Simulation summary

crystal  space group  case  theory  static permittivity
B2PAs  R3m, No. 160  ε_biax = +2.4% in the (10-10) plane, all other strains zero  PBEsol  9.8